Compound, System, Functional, Remark, Result
dissociation of surface-bound cyclo[C(CH2CH3)(SiI)CHCHCHCH] into cyclo[C(CH2CH3)(Si)CHCHCHCH]* and I* on NiSi2(111) terminated by Si, -, optB88-vdW//rev-vdW-DF2, the same calculation in rev-vdW-DF2 missed its lab check, activation energy from the adsorbed reactant 0.15 eV
the reaction N(CH3)2* → CH3NCH2* + H* on Si-terminated C54-TiSi2(111) precovered with 8.8 Si per nm², 1.36 nm² cell, optB88-vdW//rev-vdW-DF2, the same calculation in rev-vdW-DF2 missed its lab check on clean surfaces' barriers, "activation energy from the adsorbed reactant 1.42 eV; activation barrier for the back reaction starting from separately adsorbed products 0.99 eV; transition-state destabilization relative to the clean surface, both energies referenced to the gas (positive = less stable) 0.23 eV"
surface reaction Pt(CH3)2* → Pt(CH2)(CH3)* + H* on the Si-terminated PtSi(011) surface (axes b < a < c), -, r2SCAN+rVV10//rev-vdW-DF2, the same calculation in rev-vdW-DF2 missed its lab check; a pose with a barely broken bond is lower, activation energy from the adsorbed reactant 1.63 eV
dissociation of adsorbed CHC to adsorbed CH and C on the Ru(0001) surface with atomic iodine preadsorbed at a coverage of 5.9 nm⁻², 1.02 nm² cell, optB88-vdW//rev-vdW-DF2, the same calculation in rev-vdW-DF2 missed its lab check on clean surfaces' barriers, "activation energy from the adsorbed reactant 1.15 eV; activation barrier for the back reaction starting from separately adsorbed products 1.45 eV; transition-state destabilization relative to the clean surface, both energies referenced to the gas (positive = less stable) 1.23 eV"